Computed values

Compound	Space group	System	Method	Remark	Result
MgCd2WO6	R3	+4.5% shear strain between [0001] and [11-20]	evGW0@r2SCAN	-	theoretical direct gap E$_{g}$,dir 4.048 eV
rhombohedral NaGeP	R3m, rhombohedral	-	RPA@r2SCAN	-	ΔH$_{f}$ -0.37 eV/atom
In2PBi	P3m1	-	MACE-MPA-0 (machine-learned potential)	-	mean atomic volume 32.5 Å3/atom
tetragonal WSn$_{2}$	I4/mcm, tetragonal	-	PBEsol	-	mean atomic volume 20.4 Å3/atom
trigonal CoPdAg$_{2}$In	P3m1, trigonal	under biaxial strain of +2.4% in the (0001) plane	r2SCAN+rVV10	-	density of electronic states g(E) within roughly 0.2 eV on either side of the Fermi level 0.486 states/eV per atom; spin polarization near the Fermi level -27.80 %; maximum site-projected spin moment 2.109 μ_B; strain energy E$_{s}$ 10.77 meV atom⁻¹; average in-plane stress (tensile positive) 3.916 GPa
orthorhombic Ta$_{3}$NbMo$_{3}$Pt	Pmmm, orthorhombic	-	LDA	doubtful: it includes the strain energy of another functional's geometry	ΔE$_{mix}$ vs. Pmmm Nb$_{4}$Mo$_{3}$Pt and Pmmm Ta$_{4}$Mo$_{3}$Pt 2.493 meV atom⁻¹
hexagonal RuPd$_{5}$	P-62m, hexagonal	uniaxial strain ∥ [11-20]: -1.5%	r2SCAN	without LO-TO splitting	top zone-centre optical mode 219 cm^-1
CdMg2SeTe2	C222	on the lattice of CdMg2STe2	HSE06	without LO-TO splitting	top zone-centre optical mode 314 cm^-1
cubic PbSi$_{7}$C$_{8}$	F-43m, cubic	-	LDA	-	m$_{e}$* 0.51 m_e
hexagonal TiCuAg	P6$_{3}$/mmc, hexagonal	-	HSE06	-	theoretical band gap E$_{g}$ 0.00 eV
hexagonal Ag$_{5}$Sn	P-62m, hexagonal	under biaxial strain of +1% in the (0001) plane	optB86b-vdW	-	density of electronic states g(E) within roughly 0.2 eV on either side of the Fermi level 0.326 states/eV per atom
rhombohedral CdHgZn$_{5}$Se$_{7}$	R3m, rhombohedral	-	PBEsol	doubtful: the gap is so narrow that the bands may be inverted	harmonic average of the effective mass of holes over crystal directions 0.169 m_e